Relaxed structures from a DFT study of interstitial Mn in B4C (Cm)

They can include metastable forms and reference structures, such as a clean host or a free molecule. Learned potentials proposed many of the starting structures, and made any amorphous part.

A periodic cell (B96C24Mn, charge +5), relaxed in r2SCAN with forces of up to 0.13 eV/Å left:
121
Lattice="-4.8622 0 8.8409 -8.7521 -5.594 -0.0004 8.7521 -5.594 0.0004" pbc="T T T"
B 0.853 -9.748 0.512
B -3.517 -6.962 0.506
B 0.861 -7.037 0.509
B 5.208 -6.917 0.507
B -3.54 -4.268 0.506
B 0.912 -4.171 0.484
B 5.238 -4.228 0.508
B 0.911 -1.429 0.482
B -2.011 -9.294 1.334
B -2.009 -7.498 1.328
B -6.345 -6.479 1.316
B 2.359 -6.499 1.333
B -6.395 -4.693 1.328
B 2.407 -4.708 1.32
B -2.079 -3.702 1.318
B -2.081 -1.891 1.322
B -0.587 -10.27 1.438
B -4.952 -7.488 1.421
B 3.793 -7.478 1.443
B -0.591 -6.516 1.432
B -0.52 -4.735 1.442
B -4.958 -3.711 1.441
B 3.801 -3.704 1.422
B -0.531 -0.865 1.447
B 0.94 -9.742 2.269
B -7.741 -7 2.285
B -3.442 -6.973 2.256
B 0.939 -7.042 2.268
B 5.281 -6.939 2.286
B -3.464 -4.248 2.285
B 0.993 -4.204 2.281
B 5.312 -4.216 2.257
Mn -0.566 -2.799 2.325
B -2.559 -8.39 2.78
B -6.925 -5.57 2.806
B 1.826 -5.621 2.806
B -2.589 -2.795 2.846
B -4.346 -8.391 2.89
B 0.022 -5.642 2.93
B -8.732 -5.55 2.935
B -4.395 -2.802 2.926
C 1.065 -8.395 3.095
C -3.308 -5.606 3.085
C 5.441 -5.584 3.091
C 1.108 -2.803 3.137
B -0.28 -8.389 3.584
B -4.65 -5.612 3.569
B 4.099 -5.571 3.572
C -1.624 -8.389 4.071
C -5.988 -5.586 4.083
C 2.761 -5.596 4.084
C -1.527 -2.793 4.095
B -6.719 -8.388 4.399
C -5.034 -8.385 4.389
B 1.934 -8.391 4.412
C -9.471 -5.564 4.386
B -2.455 -5.613 4.401
C -0.723 -5.619 4.381
B 6.296 -5.574 4.404
C -5.085 -2.796 4.405
B 0.081 -2.83 4.512
B -1.578 -9.736 4.935
B -1.572 -7.041 4.934
B 2.806 -6.954 4.944
B -5.925 -6.929 4.933
B 2.823 -4.257 4.934
B -5.939 -4.231 4.944
B -1.584 -4.186 4.922
B -1.578 -1.402 4.922
B -8.847 -6.488 5.714
B -0.053 -6.504 5.749
B -8.808 -4.681 5.745
B -0.101 -4.694 5.704
B -3.019 -10.279 5.845
B -4.44 -9.298 5.753
B -7.398 -7.49 5.805
B -4.436 -7.484 5.756
B 1.368 -7.48 5.84
B -3.015 -6.499 5.847
B -3.028 -4.683 5.845
B -7.388 -3.704 5.849
B -4.44 -3.698 5.765
B 1.357 -3.685 5.802
B -4.437 -1.896 5.763
B -3.026 -0.908 5.843
B -1.495 -9.76 6.684
B -5.874 -6.954 6.693
B -1.485 -7.014 6.682
B 2.878 -6.968 6.692
B -5.874 -4.217 6.689
B -1.514 -4.17 6.686
B 2.876 -4.23 6.693
B -1.514 -1.42 6.685
B -5.028 -8.392 7.209
B -9.373 -5.598 7.201
B -0.616 -5.582 7.198
B -4.998 -2.796 7.211
B -6.823 -8.389 7.317
B -11.17 -5.593 7.307
B -2.415 -5.592 7.306
B -6.792 -2.797 7.315
C -1.378 -8.385 7.513
C -5.746 -5.588 7.511
C 3.008 -5.596 7.51
C -1.36 -2.794 7.488
B -2.734 -8.39 7.969
B -7.096 -5.599 7.967
B 1.658 -5.592 7.971
B -2.708 -2.794 7.958
C -4.076 -8.394 8.488
C -8.432 -5.607 8.485
C 0.322 -5.581 8.488
C -4.044 -2.799 8.5
C -7.529 -8.391 8.797
B -0.513 -8.392 8.822
C -11.882 -5.589 8.796
B -4.863 -5.601 8.811
C -3.126 -5.598 8.796
B 3.889 -5.59 8.811
C -7.561 -2.794 8.785
B -0.505 -2.799 8.82

A periodic cell (B96C24Mn, charge +5, net moment 4 μB), relaxed in r2SCAN with forces of up to 0.11 eV/Å left:
121
Lattice="-4.8622 0 8.8409 -8.7521 -5.594 -0.0004 8.7521 -5.594 0.0004" pbc="T T T"
B 0.865 -9.727 0.518
B 0.866 -7.052 0.513
B 5.244 -6.953 0.53
B -3.456 -6.935 0.509
B 5.297 -4.255 0.511
B -3.507 -4.231 0.526
B 0.786 -4.207 0.459
B 0.794 -1.383 0.463
B -1.984 -9.282 1.345
B -1.983 -7.504 1.341
B -6.37 -6.373 1.325
B 2.384 -4.817 1.316
B -2.011 -3.695 1.343
Mn 2.093 -2.798 1.324
B -2.01 -1.899 1.344
B -0.576 -10.264 1.44
B -4.83 -7.477 1.44
B 3.818 -7.487 1.441
B -0.574 -6.516 1.439
B 2.375 -6.544 1.359
B -0.619 -4.709 1.429
B -6.376 -4.642 1.36
B -4.936 -3.696 1.44
B 3.923 -3.707 1.444
B -0.618 -0.882 1.432
B 0.932 -9.739 2.285
B -7.89 -6.952 2.314
B 0.934 -7.039 2.281
B 5.322 -6.967 2.285
B -3.391 -6.946 2.296
B -3.429 -4.219 2.281
B 0.858 -4.229 2.311
B 5.36 -4.24 2.298
B -2.519 -8.389 2.81
B -6.948 -5.551 2.822
B 1.806 -5.631 2.816
B -2.556 -2.796 2.797
B -0.012 -5.639 2.924
B -8.764 -5.546 2.928
B -4.352 -2.797 2.916
B -4.291 -8.389 2.955
C 1.064 -8.388 3.106
C -3.298 -5.586 3.107
C 5.453 -5.599 3.109
C 1.125 -2.793 3.078
B -0.286 -2.797 3.467
B -0.269 -8.389 3.617
B -4.639 -5.565 3.595
B 4.11 -5.625 3.592
C -1.611 -8.39 4.107
C -5.989 -5.591 4.079
C 2.76 -5.596 4.078
C -1.58 -2.795 4.079
B -6.787 -8.391 4.429
C -5.059 -8.392 4.397
B 1.941 -8.389 4.418
C -9.463 -5.588 4.404
B -2.434 -5.59 4.42
C -0.711 -5.597 4.402
C -5.083 -2.794 4.39
B -2.434 -0.006 4.421
B -5.931 -6.942 4.938
B 2.808 -6.949 4.944
B -5.941 -4.236 4.939
B -1.547 -4.152 4.936
B 2.824 -4.247 4.938
B -1.546 -1.441 4.937
B -1.568 -9.745 4.957
B -1.565 -7.037 4.955
B -4.426 -9.284 5.761
B -7.375 -7.49 5.85
B -4.427 -7.501 5.757
B -8.803 -6.481 5.765
B -0.06 -6.486 5.773
B -8.81 -4.708 5.773
B -0.049 -4.713 5.761
B -4.44 -3.688 5.752
B -4.442 -1.906 5.752
B -3 -10.295 5.864
B 1.374 -7.493 5.863
B -2.999 -6.483 5.867
B -2.998 -4.683 5.858
B -7.38 -3.692 5.861
B 1.376 -3.697 5.851
B -2.998 -0.908 5.862
B -1.487 -9.755 6.707
B -5.861 -6.964 6.687
B -1.485 -7.025 6.705
B 2.88 -6.957 6.698
B -5.869 -4.233 6.693
B -1.485 -4.169 6.698
B 2.895 -4.225 6.688
B -1.485 -1.422 6.698
B -4.984 -8.391 7.211
B -9.37 -5.59 7.231
B -0.617 -5.595 7.229
B -5.016 -2.799 7.195
B -6.768 -8.389 7.322
B -11.162 -5.585 7.333
B -2.409 -5.602 7.331
B -6.796 -2.8 7.342
C -1.346 -8.39 7.521
C -5.742 -5.599 7.505
C 3.012 -5.59 7.508
C -1.288 -2.796 7.515
B -2.688 -2.791 7.756
B -2.695 -8.391 7.972
B -7.09 -5.571 7.977
B 1.662 -5.615 7.976
C -4.034 -8.393 8.496
C -8.419 -5.586 8.508
C 0.333 -5.6 8.506
C -3.997 -2.792 8.466
B -4.91 -11.139 8.828
B -9.165 -8.392 8.803
C -7.465 -8.391 8.812
B -0.487 -8.389 8.839
C -11.899 -5.552 8.804
B -4.909 -5.642 8.823
C -3.154 -5.631 8.797
C -7.512 -2.794 8.821

A periodic cell (B96C24Mn, charge +7), relaxed in r2SCAN with forces of up to 0.21 eV/Å left:
121
Lattice="-4.8622 0 8.8409 -8.7521 -5.594 -0.0004 8.7521 -5.594 0.0004" pbc="T T T"
B 8.732 -5.585 0.001
B -4.351 -2.814 0.005
B 0.849 -9.749 0.538
B -3.514 -6.961 0.52
B 0.853 -7.047 0.514
B 5.257 -6.962 0.537
B -3.51 -4.264 0.523
B 5.253 -4.262 0.531
B 0.857 -4.163 0.477
B 0.899 -1.43 0.498
B -1.992 -7.536 1.349
B 2.408 -6.505 1.314
B -6.326 -6.444 1.333
B 2.396 -4.716 1.328
B -2.008 -3.746 1.345
B -2.019 -9.317 1.358
B -4.946 -7.521 1.436
B 3.822 -7.505 1.444
B -0.593 -6.498 1.407
B -6.377 -4.676 1.361
B -0.578 -4.699 1.397
B -4.933 -3.712 1.441
B 3.824 -3.719 1.448
B -1.999 -1.961 1.376
B -0.574 -10.281 1.479
B -0.555 -0.912 1.502
B 0.992 -4.18 2.214
B 0.954 -9.74 2.291
B -7.761 -6.975 2.275
B -3.431 -6.987 2.293
B 0.978 -7.037 2.277
B 5.319 -6.976 2.304
B -3.434 -4.256 2.283
B 5.322 -4.25 2.288
B -2.56 -8.419 2.809
B -6.915 -5.556 2.819
B 1.869 -5.621 2.779
B -2.58 -2.84 2.805
B -0.626 -2.29 2.782
B -4.346 -8.417 2.914
B 0.016 -5.622 2.89
B -4.372 -2.814 2.932
B -8.717 -5.545 2.983
C 1.076 -2.75 2.982
C 1.079 -8.372 3.108
C -3.297 -5.621 3.091
C 5.479 -5.616 3.109
B -0.273 -8.421 3.583
B -4.648 -5.593 3.563
B 4.133 -5.615 3.579
C -1.518 -2.743 4.043
C -1.616 -8.413 4.093
C -5.983 -5.58 4.093
C 2.781 -5.606 4.071
Mn 0.217 -3.857 4.156
C -5.062 -8.402 4.384
B 1.939 -8.376 4.424
B -6.77 -8.346 4.377
C -0.753 -5.66 4.39
C -9.443 -5.576 4.435
B -2.476 -5.627 4.414
C -5.086 -2.793 4.403
B -2.424 -0.01 4.426
B -1.598 -7.084 4.947
B -5.941 -6.926 4.936
B 2.813 -6.948 4.947
B 2.858 -4.258 4.922
B -5.95 -4.228 4.944
B -1.669 -4.092 4.944
B -1.567 -9.75 4.966
B -1.522 -1.417 4.957
B -4.41 -9.286 5.76
B -4.451 -7.509 5.762
B -0.093 -6.564 5.803
B -8.81 -6.482 5.788
B -0.119 -4.771 5.843
B -8.795 -4.695 5.797
B -4.431 -3.662 5.756
B -4.439 -1.873 5.766
B -3.008 -10.306 5.87
B -7.401 -7.458 5.853
B 1.391 -7.474 5.871
B -3.026 -6.499 5.864
B -3.043 -4.695 5.866
B -7.389 -3.691 5.869
B 1.42 -3.681 5.853
B -2.988 -0.93 5.861
B -1.491 -9.768 6.732
B -5.862 -6.965 6.708
B -1.507 -7.045 6.724
B 2.889 -6.961 6.704
B -5.855 -4.219 6.706
B 2.924 -4.249 6.703
B -1.484 -1.431 6.709
B -1.546 -4.166 6.758
B -5.002 -8.397 7.226
B -9.368 -5.602 7.243
B -4.985 -2.785 7.224
B -11.163 -5.606 7.345
B -2.441 -5.609 7.346
B -0.639 -5.614 7.272
B -6.772 -2.797 7.348
B -6.791 -8.391 7.35
C -1.355 -8.398 7.55
C -5.736 -5.593 7.5
C 3.017 -5.596 7.529
C -1.334 -2.805 7.514
B -2.704 -8.423 8.019
B -7.092 -5.599 7.972
B 1.667 -5.63 8.001
B -2.693 -2.762 7.975
C -4.057 -8.407 8.51
C -8.415 -5.614 8.521
C 0.333 -5.617 8.524
C -4.033 -2.789 8.511
C -7.514 -8.417 8.816
C -11.89 -5.599 8.824
B -4.88 -5.608 8.81
C -3.149 -5.601 8.813
C -7.486 -2.821 8.825
B -0.483 -2.827 8.838

A periodic cell (B96C24Mn, charge +7, net moment 2 μB), relaxed in r2SCAN with forces of up to 0.26 eV/Å left:
121
Lattice="-4.8622 0 8.8409 -8.7521 -5.594 -0.0004 8.7521 -5.594 0.0004" pbc="T T T"
B -4.374 -2.795 -0.001
B 0.789 -4.208 0.447
B 0.856 -9.724 0.52
B 0.861 -7.054 0.514
B 5.243 -6.953 0.53
B -3.455 -6.937 0.514
B 5.299 -4.256 0.512
B -3.506 -4.231 0.528
B 0.797 -1.381 0.455
B -1.978 -9.28 1.345
B -1.982 -7.497 1.345
B -6.372 -6.371 1.326
B 2.387 -4.817 1.317
B -2.011 -3.691 1.344
Mn 2.1 -2.799 1.276
B -2.01 -1.897 1.344
B -0.579 -10.268 1.444
B 3.817 -7.487 1.442
B -0.575 -6.515 1.441
B 2.374 -6.547 1.359
B -0.619 -4.703 1.429
B -6.376 -4.64 1.36
B -4.938 -3.698 1.443
B -0.616 -0.889 1.435
B -4.834 -7.475 1.451
B 3.921 -3.721 1.452
B 0.929 -9.738 2.29
B -7.881 -6.954 2.307
B 0.932 -7.036 2.281
B 5.32 -6.966 2.287
B -3.388 -6.948 2.305
B -3.428 -4.22 2.286
B 0.867 -4.227 2.304
B 5.37 -4.242 2.304
B -2.517 -8.391 2.814
B -6.95 -5.551 2.821
B 1.802 -5.63 2.816
B -2.555 -2.797 2.799
B -8.764 -5.552 2.932
B -0.014 -5.634 2.922
B -4.351 -2.796 2.918
B -4.286 -8.39 2.961
C 1.065 -8.384 3.103
C -3.299 -5.584 3.107
C 5.461 -5.6 3.111
C 1.15 -2.795 3.051
B -0.285 -2.791 3.393
B -0.274 -8.387 3.601
B -4.646 -5.56 3.582
B 4.109 -5.635 3.578
C -1.612 -8.394 4.113
C -5.994 -5.592 4.078
C 2.759 -5.596 4.074
C -1.558 -2.793 4.078
B -6.782 -8.39 4.411
C -5.059 -8.39 4.391
B 1.934 -8.386 4.408
C -9.464 -5.595 4.406
B -2.44 -5.592 4.413
C -0.717 -5.591 4.399
C -5.09 -2.794 4.383
B -2.44 -0.006 4.421
B -5.932 -6.937 4.932
B 2.806 -6.943 4.936
B 2.83 -4.251 4.928
B -5.946 -4.241 4.93
B -1.549 -4.144 4.925
B -1.548 -1.452 4.928
B -1.574 -9.74 4.961
B -1.569 -7.043 4.956
B -4.449 -3.672 5.743
B -4.457 -1.913 5.741
B -4.431 -9.271 5.757
B -7.369 -7.503 5.846
B -4.435 -7.511 5.752
B -8.798 -6.475 5.767
B -0.075 -6.479 5.776
B -8.819 -4.716 5.779
B -0.045 -4.723 5.76
B 1.382 -3.685 5.849
B -2.999 -10.312 5.884
B 1.381 -7.497 5.87
B -2.994 -6.473 5.879
B -2.995 -4.688 5.863
B -7.378 -3.68 5.866
B -2.992 -0.912 5.875
B -1.486 -9.751 6.721
B -5.864 -6.958 6.693
B -1.487 -7.031 6.714
B 2.879 -6.948 6.702
B -5.867 -4.239 6.7
B -1.497 -4.168 6.72
B 2.896 -4.233 6.692
B -1.493 -1.424 6.722
B -4.984 -8.392 7.221
B -9.372 -5.592 7.25
B -0.623 -5.597 7.247
B -5.027 -2.796 7.201
B -6.763 -8.393 7.331
B -2.412 -5.613 7.349
B -11.164 -5.578 7.355
B -6.797 -2.795 7.353
C -1.346 -8.391 7.527
C -5.74 -5.6 7.501
C 3.013 -5.589 7.508
C -1.259 -2.798 7.52
B -2.689 -2.783 7.685
B -2.696 -8.39 7.987
B -7.088 -5.573 7.992
B 1.662 -5.611 7.987
C -3.988 -2.789 8.442
C -4.039 -8.392 8.5
C -8.421 -5.589 8.515
C 0.33 -5.601 8.512
B -4.913 -11.14 8.83
B -9.153 -8.393 8.81
C -7.46 -8.39 8.818
B -4.91 -5.641 8.823
C -3.155 -5.638 8.801
C -11.903 -5.545 8.809
C -7.514 -2.794 8.823

A periodic cell (B96C24Mn, charge -2, net moment 1 μB), relaxed in r2SCAN:
121
Lattice="-4.8622 0 8.8409 -8.7521 -5.594 -0.0004 8.7521 -5.594 0.0004" pbc="T T T"
C -2.636 -8.391 0.013
B -0.011 -5.599 0.004
B 8.74 -5.587 0.006
B -4.38 -2.798 0.011
B 4.107 -2.796 0.13
B 0.844 -9.735 0.525
B -3.487 -6.987 0.524
B 0.849 -7.044 0.526
B 5.247 -6.951 0.529
B -3.503 -4.237 0.529
B 5.266 -4.201 0.528
B 0.83 -4.146 0.522
B 0.832 -1.446 0.524
B -1.976 -9.273 1.342
B -1.977 -7.505 1.34
B -2.003 -3.696 1.333
B -2.003 -1.899 1.331
B -0.594 -10.268 1.432
B 2.333 -6.572 1.377
B -0.593 -6.51 1.434
B -6.372 -6.334 1.384
B 2.379 -4.851 1.384
B -0.596 -4.694 1.434
B -6.422 -4.615 1.374
Mn 2.357 -2.796 1.44
B -0.596 -0.896 1.436
B 3.806 -7.49 1.455
B -4.946 -3.694 1.456
B -4.88 -7.119 1.609
B 3.872 -4.069 1.615
B -3.33 -9.866 2.305
B 0.89 -9.736 2.285
B -7.841 -6.979 2.298
B 0.892 -7.043 2.284
B 5.332 -6.957 2.283
B -3.333 -6.915 2.303
B -3.419 -4.227 2.282
B 0.91 -4.206 2.298
B -2.55 -8.39 2.807
B 1.743 -5.649 2.841
B -7.008 -5.535 2.839
B -2.55 -2.796 2.792
B -4.395 -8.39 2.905
B -8.768 -5.571 2.922
B -0.017 -5.616 2.922
B -4.332 -2.795 2.913
C 1.055 -8.39 3.125
B -4.676 -5.836 3.143
C -3.228 -5.569 3.12
C 5.525 -5.615 3.121
B 4.074 -5.348 3.141
C 1.103 -2.795 3.133
B -0.283 -8.391 3.603
B -0.251 -2.799 3.561
C -5.924 -5.609 4.004
C 2.826 -5.577 4.005
C -1.617 -8.391 4.11
C -1.588 -2.796 4.085
C -5.063 -8.387 4.422
C -9.464 -5.585 4.414
C -0.712 -5.599 4.414
B -6.771 -2.797 4.41
C -5.048 -2.795 4.385
B -6.792 -8.391 4.46
B -2.448 -5.574 4.452
B -2.448 -0.021 4.451
B -5.921 -6.933 4.926
B 2.876 -6.924 4.897
B -5.872 -4.262 4.896
B 2.834 -4.252 4.925
B -1.564 -9.756 4.963
B -1.56 -7.024 4.962
B -1.548 -4.156 4.967
B -1.548 -1.438 4.966
B -4.423 -9.296 5.776
B -4.423 -7.488 5.772
B 1.406 -7.474 5.823
B -8.798 -6.488 5.774
B -0.038 -6.5 5.769
B -8.791 -4.689 5.765
B -0.044 -4.702 5.774
B -7.346 -3.711 5.825
B -4.403 -3.698 5.764
B -4.403 -1.899 5.758
B -3.001 -10.286 5.866
B -7.372 -7.473 5.858
B -3 -6.495 5.868
B -2.992 -4.677 5.874
B 1.381 -3.711 5.862
B -2.993 -0.913 5.876
B -1.48 -9.768 6.705
B -5.865 -6.963 6.69
B -1.479 -7.013 6.704
B 2.909 -6.966 6.668
B -5.843 -4.22 6.67
B -1.473 -4.155 6.716
B 2.89 -4.225 6.689
B -1.472 -1.437 6.713
B -5.001 -8.39 7.207
B -9.353 -5.594 7.217
B -0.6 -5.592 7.218
B -4.965 -2.796 7.195
B -6.796 -8.392 7.34
B -11.155 -5.592 7.334
B -2.402 -5.594 7.336
B -6.767 -2.796 7.297
C -1.366 -8.391 7.534
C -5.732 -5.59 7.517
C 3.02 -5.599 7.517
C -1.337 -2.794 7.495
B -2.717 -8.389 7.988
B -7.071 -5.591 8.009
B 1.682 -5.601 8.008
B -2.539 -2.793 8.354
C -4.058 -8.388 8.495
C -8.406 -5.594 8.509
C 0.349 -5.591 8.511
C -4.046 -2.794 8.484
C -3.147 -5.636 8.821
C -11.9 -5.545 8.82
C -7.508 -2.795 8.802

A periodic cell (B96C24Mn, net moment 3 μB), relaxed in r2SCAN with forces of up to 0.22 eV/Å left:
121
Lattice="-4.8622 0 8.8409 -8.7521 -5.594 -0.0004 8.7521 -5.594 0.0004" pbc="T T T"
B 0.862 -9.739 0.508
B -3.467 -6.95 0.504
B 0.865 -7.042 0.508
B 5.244 -6.955 0.523
B -3.506 -4.233 0.522
B 0.811 -4.176 0.492
B 5.286 -4.238 0.504
B 0.813 -1.415 0.492
B -1.978 -9.285 1.34
B -1.977 -7.498 1.338
B 2.372 -6.529 1.349
B -6.348 -6.393 1.321
B 2.405 -4.796 1.318
B -6.381 -4.66 1.346
B -2.002 -3.701 1.345
B -2.002 -1.895 1.343
B -0.574 -10.256 1.425
B 3.805 -7.488 1.43
B -4.853 -7.42 1.432
B -0.574 -6.522 1.427
B -0.599 -4.714 1.432
B 3.899 -3.764 1.433
B -4.947 -3.696 1.432
Mn 2.131 -2.798 1.405
B -0.6 -0.876 1.434
B 0.926 -9.743 2.27
B -7.866 -6.966 2.305
B -3.393 -6.96 2.28
B 0.927 -7.037 2.269
B 5.316 -6.968 2.273
B -3.436 -4.218 2.271
B 0.885 -4.218 2.307
B 5.358 -4.227 2.279
B -2.525 -8.39 2.793
B -6.956 -5.551 2.798
B 1.798 -5.633 2.798
B -2.563 -2.796 2.791
B -4.307 -8.39 2.914
B -8.752 -5.563 2.91
B 0.001 -5.624 2.91
B -4.356 -2.797 2.905
C 1.078 -8.389 3.103
C -3.296 -5.59 3.102
C 5.457 -5.595 3.103
C 1.055 -2.795 3.136
B -0.262 -8.392 3.58
B -4.644 -5.582 3.567
B 4.108 -5.604 3.569
B -0.291 -2.798 3.587
C -1.597 -8.391 4.089
C -5.986 -5.586 4.07
C 2.766 -5.599 4.07
C -1.626 -2.796 4.087
B -6.803 -8.391 4.438
C -5.065 -8.389 4.389
C -9.458 -5.584 4.398
B -2.432 -5.592 4.426
C -0.707 -5.602 4.397
B -6.805 -2.797 4.418
C -5.077 -2.796 4.394
B -2.431 -0.004 4.426
B -1.561 -9.75 4.946
B -1.558 -7.031 4.944
B 2.818 -6.956 4.943
B -5.933 -6.948 4.936
B -5.933 -4.229 4.942
B 2.821 -4.238 4.935
B -1.564 -4.156 4.953
B -1.562 -1.439 4.952
B -3.002 -10.278 5.846
B -4.423 -9.294 5.755
B -4.422 -7.491 5.753
B 1.369 -7.481 5.845
B -8.809 -6.495 5.766
B -3.001 -6.503 5.848
B -0.053 -6.496 5.762
B -8.806 -4.694 5.761
B -0.055 -4.696 5.765
B -7.383 -3.703 5.847
B -4.425 -3.698 5.765
B -4.424 -1.899 5.763
B -7.378 -7.479 5.851
B -3.003 -4.684 5.855
B 1.374 -3.705 5.854
B -3.004 -0.906 5.857
B -1.489 -9.764 6.691
B -5.859 -6.967 6.682
B -1.488 -7.017 6.689
B 2.885 -6.968 6.686
B -5.868 -4.217 6.685
B -1.49 -4.159 6.7
B 2.894 -4.218 6.681
B -1.49 -1.433 6.698
B -4.982 -8.39 7.194
B -9.371 -5.594 7.207
B -0.618 -5.593 7.207
B -4.997 -2.795 7.199
B -6.766 -8.39 7.317
B -11.169 -5.588 7.314
B -2.416 -5.599 7.316
B -6.789 -2.796 7.317
C -1.353 -8.39 7.515
C -5.737 -5.598 7.506
C 3.016 -5.587 7.505
C -1.351 -2.796 7.505
B -2.7 -8.389 7.972
B -7.082 -5.576 7.97
B 1.672 -5.61 7.971
B -2.604 -2.791 8.277
C -4.037 -8.39 8.483
C -8.412 -5.584 8.492
C 0.342 -5.603 8.493
C -4.073 -2.795 8.472
B -9.194 -8.392 8.797
C -7.465 -8.39 8.809
B -0.489 -8.392 8.837
C -11.909 -5.553 8.792
B -4.89 -5.614 8.836
C -3.155 -5.634 8.792
B 3.86 -5.573 8.837
C -7.51 -2.796 8.813

A periodic cell (B96C24Mn, charge +2, net moment 1 μB), relaxed in r2SCAN:
121
Lattice="-4.8622 0 8.8409 -8.7521 -5.594 -0.0004 8.7521 -5.594 0.0004" pbc="T T T"
B 8.702 -5.567 0.001
B 0.863 -9.743 0.514
B 0.867 -7.037 0.512
B 5.238 -6.957 0.526
B -3.466 -6.936 0.517
B 5.288 -4.251 0.516
B -3.512 -4.23 0.525
B 0.785 -4.18 0.478
B 0.788 -1.41 0.481
B -1.981 -9.285 1.345
B -1.98 -7.498 1.342
B -6.389 -6.406 1.317
B 2.366 -4.781 1.316
B -2.016 -3.698 1.345
B -2.016 -1.897 1.343
B -0.578 -10.264 1.435
B -4.831 -7.49 1.445
B 3.805 -7.486 1.435
B -0.576 -6.516 1.434
B 2.373 -6.52 1.356
B -6.38 -4.667 1.352
B -0.618 -4.705 1.434
B -4.948 -3.699 1.437
B 3.922 -3.694 1.448
Mn 2.096 -2.799 1.352
B -0.618 -0.887 1.437
B 0.933 -9.75 2.28
B 0.935 -7.029 2.279
B 5.313 -6.969 2.279
B -3.395 -6.948 2.29
B -3.437 -4.217 2.278
B 0.864 -4.207 2.312
B 5.357 -4.238 2.29
B 0.866 -1.382 2.313
B -2.522 -8.39 2.803
B -6.947 -5.563 2.806
B 1.805 -5.621 2.806
B -2.557 -2.795 2.794
B -4.289 -8.391 2.945
B -8.759 -5.562 2.916
B -0.008 -5.623 2.914
B -4.356 -2.796 2.911
C 1.074 -8.389 3.102
C -3.295 -5.586 3.107
C 5.453 -5.601 3.109
C 1.123 -2.794 3.106
B -0.259 -2.8 3.518
B -0.261 -8.39 3.602
B -4.637 -5.575 3.592
B 4.112 -5.614 3.596
C -1.6 -8.39 4.096
C -5.986 -5.592 4.076
C 2.763 -5.592 4.077
C -1.581 -2.796 4.074
B -6.789 -8.39 4.45
C -5.058 -8.39 4.402
C -9.457 -5.586 4.403
B -2.428 -5.591 4.425
C -0.703 -5.598 4.403
B -6.806 -2.797 4.419
C -5.08 -2.796 4.391
B -2.429 -0.004 4.426
B 2.811 -6.953 4.943
B -5.93 -6.946 4.947
B -5.938 -4.232 4.941
B -1.55 -4.156 4.942
B 2.825 -4.239 4.946
B -1.547 -1.437 4.941
B -1.562 -9.75 4.953
B -1.557 -7.031 4.951
B -4.428 -1.894 5.748
B -4.419 -9.295 5.764
B -4.419 -7.489 5.762
B -8.797 -6.49 5.765
B -0.05 -6.497 5.772
B -8.802 -4.693 5.769
B -3.001 -4.679 5.847
B -0.044 -4.7 5.765
B -4.427 -3.701 5.751
B -3.002 -10.281 5.852
B -7.378 -7.479 5.856
B 1.372 -7.482 5.853
B -3.001 -6.5 5.853
B -7.38 -3.704 5.854
B 1.375 -3.706 5.858
B -3.001 -0.913 5.851
B -1.487 -9.763 6.696
B -5.857 -6.969 6.689
B -1.486 -7.017 6.695
B 2.888 -6.962 6.687
B -5.864 -4.224 6.686
B -1.483 -4.174 6.691
B 2.896 -4.219 6.688
B -1.481 -1.42 6.69
B -4.979 -8.391 7.205
B -9.368 -5.591 7.215
B -0.616 -5.595 7.216
B -4.996 -2.796 7.176
B -6.765 -8.391 7.32
B -11.167 -5.589 7.317
B -2.415 -5.599 7.316
B -6.788 -2.797 7.326
C -1.355 -8.39 7.517
C -5.742 -5.596 7.509
C 3.01 -5.591 7.51
C -1.314 -2.796 7.51
B -2.685 -2.793 7.896
B -2.701 -8.391 7.975
B -7.09 -5.576 7.971
B 1.663 -5.609 7.972
C -4.035 -8.391 8.5
C -8.417 -5.585 8.502
C 0.335 -5.601 8.503
C -4.03 -2.793 8.475
B -9.172 -8.392 8.813
C -7.47 -8.389 8.812
B -0.495 -8.392 8.838
C -11.905 -5.564 8.799
B -4.908 -5.621 8.838
C -3.155 -5.622 8.796
C -7.514 -2.796 8.816
